Calculated properties

With r²SCAN with HSE06 band edges, we obtain for the point defect V$_{Mg}$ in ordered MgGe$_{0.5}$Si$_{0.5}$N$_2$ (space group Pmn2$_1$, #31) an E$_{ZPL}$ (electron capture, initial charge -1) of 1.89 eV, a lattice reorganization energy λ (e⁻ capture, initial q = -1) of 0.60 eV, an average vibrational quantum for electron capture by a centre of charge -1 of 77 meV, a Huang–Rhys factor S (lower bound, electron capture, q = -1) of 7.8, a classical barrier for nonradiative electron capture in the -1 charge state of 0.69 eV and a luminescence band maximum for radiative capture of an electron by the defect with charge -1 of 1.29 eV. Calculations on the point defect F$_{i}$ in tin(II) monofluorophosphate (space group P2$_1$/c, #14) with r²SCAN+rVV10 with HSE06 band edges yield an E$_{ZPL}$ (electron capture, initial charge 0) of 3.30 eV, a lattice reorganization energy λ (e⁻ capture, initial q = 0) of 2.02 eV, a luminescence band maximum for radiative capture of an electron by the defect with charge 0 of 1.28 eV and a luminescence band width at 300 K for capture of an electron by the defect with charge 0 of 0.87 eV.